DFT results

With GGA-PBEsol, we obtain for cation-deficient wurtzite ZnO with 6.25% of cation sites vacant to compensate Y on 12.5% of cation sites (fully relaxed, single Zn39Y6O48 SQS) (remark: not checked against measurements) a static permittivity perpendicular to c (at fixed strain) of 12.35 and a static permittivity along c (at fixed strain) of 11.91.